DFT results

| Crystal | Space group | Case | Theory | Result |
|---|---|---|---|---|
| Fe₆Co₄NiPt | C2/m | - | DFT (PBEsol) | net spin moment 1.93 μB per atom |
| TaNb2N3 | Amm2 | Hf substituting for Ta, 1 in 5 | r2SCAN meta-GGA | lattice constant a 2.880 Å; lattice parameter b 2.958 Å; cell length c 15.36 Å; ⟨d_NN⟩ (dopant site, 6-fold coordination) 2.250 Å; volume change per atom 0.525 % |
| CsAgBr₂ | P2₁/m | substitutional Te on the Br site (Te_Br) (4-fold site), 1 in 16 | LAK | net spin magnetic moment per cell 1 μB; max. atomic spin moment m_s 0.282 μB |
| NbC | F4̄3m | neutral interstitial H (Hᵢ), 32-atom cell | DFT-LDA | density of electronic states g(E) within roughly 0.4 eV on either side of the Fermi level 0.477 states/eV per atom |
| B1 LaAs | - | (110) slab, 15.3 Å film | DFT (PBE) | density of electronic states g(E) within roughly 0.2 eV on either side of the Fermi level 0.262 states/eV per atom |
| hcp Ru | P63/mmc | - | AM05 | density of electronic states g(E) within roughly 0.2 eV on either side of the Fermi level 0.783 states/eV per atom |
| MnP | Pnma | neutral Mn on the P site (Mn_P), 32-atom cell | r2SCAN meta-GGA | density of electronic states g(E) within roughly 0.4 eV on either side of the Fermi level 0.495 states/eV per atom; spin polarization ratio near the Fermi energy -31.41 %; net spin magnetic moment per cell 26.74 μB; max. atomic spin moment m_s 2.243 μB |
| SnSe | - | (001) surface slab, about 12 Å thick, with S for the outermost Se | rev-vdW-DF2 | IP 4.53 eV |